ZrSn3S3Se5 (P3m1, no. 156) / DFT-HSE06 / calculated band gap: 1.20 eV
3R-MoSe2 (R3m, no. 160) / PET-OMAD-S+D3(BJ) (machine-learned potential) / lowest optical-branch frequency at the BZ center (negative for an imaginary mode): 169.7 cm⁻¹
Ir4Pd2In5Ga (I4/mmm, no. 139) / DFT-HSE06 / calculated band gap: 0.00 eV
K2CaCl4 (C2/m, no. 12), under biaxial strain of +1% in the (010) plane / DFT-r2SCAN / average volume per atom: 29.2 Å^3/atom
CdGeTeO6 (P312, no. 149) / LAK / conduction-band effective mass: 0.28 m0
Ba2AgCu (R3m, no. 160), under biaxial strain of -3% in the (11-20) plane / DFT-r2SCAN / average volume per atom: 37.5 Å^3/atom
Pt2Se3Te (P3m1, no. 156) / optPBE-vdW (remark: without LO-TO splitting) / highest Γ-point phonon frequency: 205 cm⁻¹
orthorhombic WO3 (Pbcn, no. 60), at a pressure of 6 GPa / r2SCAN+rVV10+SOC / calculated band gap: 1.96 eV [lab value: WO3 (P21/c) at ambient pressure: band gap 2.6 eV]
CaAl2SnO6 (R3) / DD-r2SCANH / calculated minimum direct band gap: 5.825 eV
Fe2CoZn (P4mm, no. 99) / DFT-r2SCAN / average volume per atom: 11.9 Å^3/atom
HfSn3O8 (P-4m2, no. 115), -1% uniaxial strain parallel to [001] / DFT-PBEsol / lowest optical-branch frequency at the BZ center (negative for an imaginary mode): 43.01 cm⁻¹ / one-third of the trace of the high-frequency dielectric tensor: 4.188 / n_∞ (orientational average): 2.046 / birefringence Δn (n_e − n_o): 0.019
Mg3VO4 (P2/c, no. 13), under biaxial strain of -1.2% in the (100) plane / DFT-HSE06 / calculated minimum direct band gap: 3.500 eV / largest local magnetic moment (spin contribution): 2.328 Bohr magnetons / energy difference ΔE with respect to the unstrained lattice: 3.278 meV atom⁻¹ / average of the two in-plane principal stresses (tension taken as positive): -4.718 GPa
BaYSe2F (P4/mmm) / DFT-r2SCAN / unit-cell edge length a: 5.584 angstrom / c lattice constant: 4.356 angstrom / mass density: 4.928 g/cm3 / average distance from each atom to its closest neighbor: 2.696 angstrom
AlInN2 (P-4m2, no. 115), +3% uniaxial strain parallel to [100] / SOGGA11 (remark: without LO-TO splitting) / highest Γ-point phonon frequency: 620 cm⁻¹
TiSiC2 (R3m, no. 160) / r2SCAN-L / E_form: -0.20 eV/atom
MgZn4SSe4 (I-4m2, no. 119) / DFT-r2SCAN / average volume per atom: 22.7 Å^3/atom
CuRh3 (I4/mmm, no. 139) / PET-OMAD-S (machine-learned potential) / Hill shear modulus: 118.6 GPa / Hill-averaged Young's modulus: 308.2 GPa / C11: 362.7 GPa / C12: 205.7 GPa / C13: 195.4 GPa / C33: 378.2 GPa
LaAuIn2Si (Imm2) / DFT-r2SCAN / average volume per atom: 23.3 Å^3/atom
InAl2N3 (P-3m1, no. 164) / PET-OMat-S (machine-learned potential) / average volume per atom: 9.9 Å^3/atom
Ca6TiS8 (Fm-3m, no. 225) / PET-OMat-S (machine-learned potential) / Hill shear modulus: 33.97 GPa / Hill-averaged Young's modulus: 83.59 GPa / C11: 108.9 GPa / C12: 23.09 GPa / C44: 29.04 GPa / VRH Poisson's ratio: 0.231
Mg6S2Te3Se (P1, no. 1) / SevenNet-l3i5+D3(BJ) (machine-learned potential) / lowest optical-branch frequency at the BZ center (negative for an imaginary mode): 40.00 cm⁻¹
Hf3ZrAl2 (P-3m1) / DFT-PBEsol / C33: 211.7 GPa / C44: 64.77 GPa / orientationally averaged unscreened plasma frequency: 3.971 eV / intraband plasma frequency ω_p (E ∥ ab): 3.725 eV / Drude plasma energy ħω_p along the c axis: 4.423 eV / direction-averaged ρλ: 11.92 10⁻¹⁶ Ω m²
CsTaOBrF3 (P1, no. 1) / rVV10 (remark: doubtful) / conduction-band effective mass: 1.83 m0
TiAgAu (I4mm, no. 107) / DFT-r2SCAN / average volume per atom: 17.0 Å^3/atom
CrAu2Pd (P4/mmm) / DFT-PBEsol / average volume per atom: 15.6 Å^3/atom
Sr5AsP7 (Cm, no. 8) / DFT (LDA) / conduction-band effective mass: 0.37 m0
La2TeS (R-3m) / DFT-PBEsol (remark: doubtful) / Drude plasma energy ħω_p along the c axis: 1.272 eV / ρλ product along [001]: 120.5 10⁻¹⁶ Ω m²
Ag2CaSnS4 (I-42m, no. 121) / DFT-PBEsol / lowest optical-branch frequency at the BZ center (negative for an imaginary mode): 32.13 cm⁻¹
Hf3MoC4 (Cmmm, no. 65) / DFT-PBEsol / average volume per atom: 11.6 Å^3/atom
rutile-type RuO2 / rVV10 / DOS near E_F (about ±0.2 eV): 0.618 states/eV per atom
Sc2O2ClBr (P4mm, no. 99) / DFT-HSE06 / calculated band gap: 4.98 eV
BaSrPtGe (R3m, no. 160) / MACE-MPA-0 (machine-learned potential) / lowest optical-branch frequency at the BZ center (negative for an imaginary mode): 55.38 cm⁻¹